DFT results

- MoCo₈ in I4/mmm, no. 139: PBEsol (remark: without LO-TO splitting) highest zone-center phonon 286 cm-1
- CdZnGeO₄ in Imma, no. 74: PBEsol elastic Debye temperature 452.0 K